DFT results

HSE06 ΔSCF on r²SCAN geometries predicts that an O atom (of a hydroxyl; neighbours Ga at 1.95 Å (which has 5 O), Ga at 1.99 Å (6 O), Zn at 2.38 Å (5 O); H at 0.973 Å; 0.97 Å from the defect) at an O vacancy holding two H (charge +2; as one H on metal and a hydroxyl; the missing O was bonded to 4 In; nearest metals In at 2.0 Å, In at 2.3 Å, In at 2.4 Å, In at 2.7 Å and In at 3.6 Å) in non-crystalline In–Ga–Zn oxide with [In]:[Ga]:[Zn] = 2:1:1 (remark: a learned potential made the glass; without the cell's charged background, about 0.2 eV higher per unit of positive charge) has an O 1s chemical shift in binding energy, referenced to the average of all O sites in the defect-free film of 2.13 eV.

PBEsol on r²SCAN+rVV10 geometries gives La substituting for Zr paired with an O vacancy at the 180° domain wall on (100) in polar orthorhombic (Pca2₁) ZrO₂ (DW with no tetragonal-mode reversal or polar-layer shift, charge state +1, complex at (0, 0, 0) and (0.25, -0.25, 0.25) of the nonpolar parent, 3-coordinate O site, 51 Å² of DW per complex) (remark: not checked against measurements; the defect changes its form as the wall passes; the defect's form is only metastable; uncorrected for its images' field, which can attract the wall) a magnitude of ΔE between the domains on either side of the wall of 0.399 eV.

r²SCAN gives the 180° DW on (110) in tetragonal BaTiO₃ (out-of-plane-polarized, biaxial in-plane strain ε∥ = -1.5%) (remark: the same calculation in r2SCAN+rVV10 missed its lab check) a δDW (2ξ of tanh profile) of 3.1 Å.

transition-state theory on optB88-vdW//r²SCAN+rVV10 gives the reaction N-H* + MoO2Cl2 → N-MoO2Cl* + HCl at a full inhibitor layer of pinacolborane (bound by HBpin + H* → BC6H12O2* + H2; 1.7 per nm²) on amorphous Si3N4 with 4.3 NH2 and 4.3 NH per nm² (1.16 nm² cell, gas at 10 Pa) (remark: not checked against measurements; an unconfirmed saddle; its edge-sharing tetrahedra may be unusually reactive; one patch of a glass that a learned potential made; the slab has a lower form; with estimated vibrations) an activation energy for reaction out of the adsorbed state from the Arrhenius equation at 400 °C of 1.12 eV, a log10(k/s⁻¹) from the adsorbed state at 400 °C of 4.8 and a decadic logarithm of the reaction probability per incident molecule at 400 °C of -7.1.

PBEsol on rescaled r²SCAN geometries gives an isolated [110] nanowire with a diameter of 0.6 nm, made of W in Im-3m, No. 229 (8 atoms per unit cell) a N(EF) of 1.43 states/(eV atom).

RPBE predicts that Cu(100) with Ga on 1/4 of the lattice sites of the first layer (remark: the added element's arrangement is assumed) has a workfunction of 4.32 eV.

r²SCAN gives an O atom (bonded to 2 In and 1 Ga at 1.83 to 2.17 Å) in a-InGaZnO₄ model prepared by cooling at 270 K/ps (sample 8, generated by quenching, no defect introduced) (remark: such values missed their lab check; a learned potential made the glass) a nuclear quadrupole coupling constant C_Q of ¹⁷O of 5.10 MHz and a quadrupolar asymmetry parameter ηQ of 0.39.

TASK on r²SCAN geometries gives ZnO (space group P63mc) doped with 2.6×10²¹ cm⁻³ Zr (6.25% of the Zn sublattice) (periodic charge-neutral doping, pristine r2SCAN lattice constants, SOC not included) (remark: not checked against measurements) a Fermi energy above the conduction band edge for jellium doping of the pure host to the same electron density of 2.439 eV.

rev-vdW-DF2 predicts that EtCpH on Co(0001) (EtCpH: 1-ethylcyclopentadiene) has a minimum adsorbate–surface C–Co distance of 2.02 Å and a max. C-C bond length (adsorbate) of 1.53 Å.

r²SCAN with semicore states gives a Ga atom (bonded to 4 O at 1.82 to 1.88 Å) in non-crystalline In–Ga–Zn oxide with [In]:[Ga]:[Zn] = 1:3:2 (sample 5, generated by quenching, no defect introduced) (remark: such values missed their lab check; a learned potential made the glass) a nuclear quadrupole coupling constant C_Q of ⁷¹Ga of 8.7 MHz.

ωB97M-V//ωB97X-D3(BJ) gives the gas-phase dissociation ZrCl(OMe)3 → ZrCl(OMe)2 + OCH3 (remark: not checked against measurements) a 0 K bond dissociation energy of 4.84 eV.

LAK on r²SCAN geometries predicts that a Ga atom (bonded to 4 O; to 5 O without the defect; 2.25 Å from the defect) at an O vacancy (charge +2; the missing O was bonded to 3 Ga; nearest metals Ga at 2.0 Å, Ga at 2.1 Å, Ga at 2.2 Å, Zn at 2.7 Å and Zn at 3.1 Å) in amorphous In-Ga-Zn oxide (In:Ga:Zn = 1:2:1) (remark: such values missed their lab check; a learned potential made the glass) has a nuclear quadrupole coupling constant C_Q of ⁷¹Ga of 25.5 MHz.

optB88-vdW//rev-vdW-DF2 predicts that I transfer from adsorbed SiBrI₂ to the Si/Ti-terminated C54-TiSi₂(131) surface (unit cell with a < b < c) to give SiBrI* and I* (remark: the same calculation in rev-vdW-DF2 missed its lab check) has an activation energy from the adsorbed reactant of 0.02 eV.

r²SCAN ΔSCF on r²SCAN+rVV10 geometries predicts that a C atom (bonded to 2 H and 2 C) of intact adsorbed EtCOOH on bare (0001)-oriented ruthenium surface (adsorbate coverage of 0.99 per nm²) (remark: its lab check passed, but had no case like this; the hole is probably overscreened in this small cell; a charge-transfer final state, so the main line may lie higher) has a C 1s core-electron binding energy (CEBE) from EF on a scale anchored to one measured line of 285.90 eV.

HSE06 gives a vacancy on the nitrogen sublattice in h-BN in P6₃/mmc, No. 194 (at the measured lattice, charge 0, spin 1/2, about Cs symmetry, nucleus: B with 2 N at 1.46 to 1.48 Å, 2.42 Å from the atom with the most spin, mean of 2 alike) (remark: in a test radical the isotropic part was over 25% off the all-electron value) a ¹¹B Fermi contact term A_iso of 47.3 MHz and a ¹¹B anisotropic hyperfine constant b (A∥ = a + 2b) of 11.6 MHz.

r²SCAN predicts that YCu₄In in F-43m, No. 216 (cell and coordinates from the r²SCAN meta-GGA) (remark: its Fermi surface is small, so slight doping could change this greatly) has a mean Fermi velocity vF of 4.34 ×10⁵ m/s.

HISS predicts that a regular Si-O bond near the interface of SiO2 on Si0.75Ge0.25(001) strained to Si (0.6 Å into the Si0.75Ge0.25 from interface 1, total charge 0, reaction: Si-O + H2 → Si-H + H-O) (remark: one path at one site in one model; the reactants have a lower arrangement; not checked against measurements) has an IS energy referenced to the separated reactants, neutral site and gas-phase H₂ of 0.28 eV.

B3LYP-D4/C-PCM with no outer waters gives [Cu(NCS)(H₂O)₅]⁺(aq) (octahedral, doublet, ligand bound by 1 N; ligand, in any protonation state: thiocyanate) a Cu–N(ligand) bond length of 1.919 Å, a length of the shortest Cu–OH₂ bond of 2.013 Å and a longest Cu–O(aqua) distance of 2.349 Å.

ωB97M-V//ωB97X-D3(BJ) predicts that the gas-phase dissociative ionization e⁻ + SiCl2(OiPr) → SiCl(OiPr)⁺ + Cl + 2 e⁻ (remark: not checked against measurements) has a thermochemical threshold Eth(0 K) of 11.49 eV.

r²SCAN+rVV10 predicts that an isolated slab with 8 metal-atom layers built from bulk ferroelectric Pca21 HfO₂ in the (011) orientation ([001] polar axis, 1×2 in-plane cell, 3 F⁻ per 74 Å² cell added to the positive side, each paired with one F replacing O on the negative side) (remark: not checked against measurements; it may have no barrier to the lower form; only metastable) has an interlayer spacing between cation layers 1 and 2 (numbered from the positively polarized surface) of 1.442 Å, an interlayer spacing between cation layers 2 and 3 (numbered from the positively polarized surface) of 1.882 Å, an interlayer spacing between cation layers 3 and 4 (numbered from the positively polarized surface) of 1.703 Å, an interlayer spacing between cation layers 4 and 5 (numbered from the positively polarized surface) of 1.763 Å, an interlayer spacing between cation layers 5 and 6 (numbered from the positively polarized surface) of 1.774 Å and an interlayer spacing between cation layers 6 and 7 (numbered from the positively polarized surface) of 1.809 Å.

HSE06-D3(BJ) gives the band of the bend of OH bonded to Si (mixed with the Si-O stretch of OH bonded to Si; the 3rd highest in wavenumber of 4 such; 2 modes per cell) on amorphous SiO2 with 4.1 OH per nm² (1.5 nm² cell) (remark: not checked against measurements; one small patch, and a learned potential made the glass) an integrated IR absorption intensity per cell, polarised along the surface normal of 260 km/mol.

PW6B95-D3(BJ)//ωB97X-D3(BJ) gives the gas-phase ligand exchange RhCl(PF3)2 + AlH(CH3)2 → RhH(PF3)2 + Al(CH3)2Cl (remark: not checked against measurements) a heat of reaction ΔH at 298 K of -76.3 kJ/mol.

ωB97X-D3(BJ) gives the pre-reaction complex of the gas-phase reaction CH₃CH₂OH + SiF(OSiH₃)₃ → HF + Si(OSiH₃)₃(OCH₂CH₃) (singlet; second reactant: a molecular model of a fluoride; surface modeled: silica) an entropy relative to the separated reactants at 298 K and 1 bar of -169.8 J/(mol K) and a sum of Hirshfeld atomic charges Σq over the fragment from reactant 1 of 0.13 e.

LAK on r²SCAN geometries predicts that an O atom (neighbours Ga at 1.87 Å (which has 5 O), In at 2.10 Å (6 O), In at 2.10 Å (5 O); 2.39 Å from the defect) at an O vacancy (charge +2; the missing O was bonded to 3 In and 1 Zn; nearest metals In at 2.4 Å, In at 2.4 Å, In at 2.5 Å, Zn at 2.5 Å and Zn at 3.2 Å) in amorphous In-Ga-Zn oxide (In:Ga:Zn = 4:1:1) (remark: such values missed their lab check; a learned potential made the glass; the sign means little, as η is near 1) has a nuclear quadrupole coupling constant C_Q of ¹⁷O of 4.15 MHz and a quadrupolar asymmetry parameter ηQ of 0.93.

PBE0-D3(BJ) on r²SCAN+rVV10 geometries gives one NO molecule in non-crystalline SiOCN with 11 atom % H (represented by Si₄₀O₄₀N₁₈C₁₀H₁₄) (at one cell's bottleneck, in a ring of 8 Si, 1 C, 2 N and 5 O atoms, centred 2.2 Å from the nearest atom of the undisturbed glass, closest contact O to H 2.24 Å) (remark: not checked against measurements; the glass is a bond-switching model; the search can miss sites where the gas takes an electron or reacts; the top is approximate, as no saddle converged) a permeation energy barrier ΔE_perm (top of the easiest pathway through the glass, with the free gas as zero) of 0.13 eV and a diffusion activation energy ED (maximum along the most favourable pathway through the glass, measured from the most stable site) of 0.42 eV.

RPBE gives S substituting for Al at the Σ5 (310)[001] symmetric tilt grain boundary in RhAl with the CsCl structure (one segregated atom for every 0.84 nm² of boundary) (remark: not checked against measurements) a Rice-Wang change in work of separation per solute atom, solute at its most stable site on either fracture surface (negative if embrittling) of -1.96 eV.

CCSD(T)//PBE0-D3(BJ) gives the gas-phase reaction TaCl5(NCMe) → TaCl5 + MeCN (NCMe: acetonitrile) (remark: not checked against measurements) a bond dissociation enthalpy (BDE) at 298 K of 78.7 kJ/mol.

rev-vdW-DF2 predicts that chromium atom replacing zirconium in a free-standing 1T-ZrS₂ monolayer (remark: depends on the cell's size; one charge is never the lowest in HSE06 (negative U); such values missed their lab check) has a (+/0) level relative to the valence band maximum of -0.28 eV, a (+/0) level's depth below the conduction band minimum of 1.42 eV and an ε(+1/0) − E_vac of -6.88 eV.

r²SCAN+rVV10 predicts that the reaction Cl* + H* → HCl(g) (recombinative desorption) at the two atoms of one dimer (Ge-Cl and Ge-H) on Si(001)-(2×1):Cl surface, apart from the reacting sites (2.36 nm² supercell) has a ΔZPE‡ of -0.07 eV and a ZPE(separated products) − ZPE(initial state) of -0.07 eV.

r²SCAN+rVV10 predicts that layered hexagonal (held flat) AlN with Nd on 25% of the cation sites (stress-free, one quasi-random Al36Nd12N48 cell) (remark: not checked against measurements) has an E − Ewz of 319.2 meV per formula unit.

one-shot HSE06 on r²SCAN+rVV10 orbitals and geometries predicts that an isolated slab with 6 metal-atom layers built from bulk ferroelectric Pca21 HfO₂ in the (001) orientation (c-axis polarization, 1×2 cell (52 Å²) containing 1 O vacancy and 1 Be in place of Hf, the dopants in the outermost cation plane on the P− side, with 2 OH⁻ adsorbed on P+ and 2 H⁺ on P−) (remark: not checked against measurements; includes a lasting rearrangement of the host; sensitive to the arrangement of H; the k-mesh can miss a band edge) has an ionization potential (IP) on the positive-polarization side of 7.59 eV, an ionisation potential at the negatively polarised face of 6.87 eV, an E_vac − E_CBM at the positive polar face of 2.09 eV, an EA of the negatively polarized surface of 1.37 eV and a theoretical band gap (counting any surface states) of 5.50 eV.

rev-vdW-DF2 gives loss of one H atom from adsorbed H₂O to the surface, forming OH* and H*, on Si-terminated NbSi₂(10-12) (remark: a lower path, on which other bonds change too, may exist) a TS O···H distance (bond cleavage) of 1.24 Å, a transition-state imaginary-mode wavenumber with immobile slab atoms, sign dropped of 1217 cm^-1, a total net Bader charge of the adsorbed species in the TS geometry of -0.43 e and an E_ZPE(TS) − E_ZPE(IS) of -0.18 eV.